transition-state theory on ωB97M-V//r2SCAN+rVV10 predicts that the reaction O-H* + MoCp2H2 → O-MoH(C5H5)2* + H2 (MoCp2H2 = bis(cyclopentadienyl)dihydridomolybdenum) at a full inhibitor layer of bis(dimethylamino)dimethylsilane (bound by SiMe2(NMe2)2 + H* → SiC4H12N* + C2H7N; 2.1 per nm²) on amorphous SiO2 surface with an OH density of 4.1 nm⁻² (10 Pa gas pressure, 1.45 nm² cell) (remark: not checked against measurements; a spectator ligand has slipped on or left its metal; an unconfirmed saddle; one patch of a glass that a learned potential made; the slab has a lower form; with estimated vibrations) has an Arrhenius activation energy of the reaction from the adsorbed state at 250 °C of 3.13 eV, a log10 of the rate constant from the adsorbed state in s⁻¹ at 250 °C of -17.4, a log10 of the rate constant of the reverse reaction in s⁻¹ at 250 °C of -9.9 and a log10 of the reactive sticking coefficient at 250 °C of -26.8.
transition-state theory on optB88-vdW//r2SCAN+rVV10 gives the reaction N-H* + HfCp(NMe2)3 → N-Hf(C5H5)(NMe2)2* + HNMe2 (HfCp(NMe2)3 = (cyclopentadienyl)tris(dimethylamido)hafnium) at a full inhibitor layer of methanesulfonic acid (bound by MeSO3H + NH2* → CH3SO3* + NH3; 3.4 per nm²) on a-Si3N4 with an areal density of 4.3 per nm² for NH2 and 4.3 per nm² for NH (10 Pa gas pressure, 1.16 nm² cell) (remark: not checked against measurements; a spectator ligand has slipped on or left its metal; from a constrained structure, not a true saddle; its edge-sharing tetrahedra may be unusually reactive; one patch of a glass that a learned potential made; the slab has a lower form; with estimated vibrations) an Arrhenius activation energy of the reaction from the adsorbed state at 250 °C of 2.44 eV, a log10 of the rate constant from the adsorbed state in s⁻¹ at 250 °C of -12.5 and a log10 of the reactive sticking coefficient at 250 °C of -24.0.